Simulation summary

Q: What does r2SCAN, for the best-conducting or the mean polarisation give for Sc2FeSi2 (C2/m)?
A: The energy of the lowest plasmon for the best-conducting or the mean polarisation is 17.01 eV.

Q: What does r2SCAN, for the best-conducting or the mean polarisation give for Li₂Ca₂Cu₁₅ (R3̄m)?
A: The energy of the lowest plasmon for the best-conducting or the mean polarisation is 7.68 eV.